Computed values

Calculations on TlLaSe2 in P-3m1 with HSE06 yield a calculated E_gap of 1.5 eV.
With HSE06, we obtain for KAuSe2 in P4/mbm a calculated E_gap of 1.7 eV.